First-principles data

Sn4Se7S [R3m]
functional: GGA-PBE
atomic volume: 28 Å3/atom

CoIr [C2/m, no. 12]
functional: MACE-MPA-0 (machine-learned potential)
transverse acoustic velocity vT in polycrystalline form: 2.978 km s⁻¹
θD from elastic constants: 422.2 K

SrAg₂Hg(001) [Cmcm, no. 63], 11.3 Å film
functional: GGA-PBE
density of states within about 0.2 eV of the Fermi energy: 0.520 states/eV per atom

Mn₈Ru₄SiGe₃ [P4̄3m, no. 215]
functional: vdW-DF
remark: doubtful
net spin moment: 0.5 Bohr magnetons per atom